crystal	space group	method	remark	energy of mixing from InHS and TlHS in the P-1 structure [meV/atom]
Tl3InH4S4	P1	LDA	doubtful: it includes the strain energy of another functional's geometry	-4.373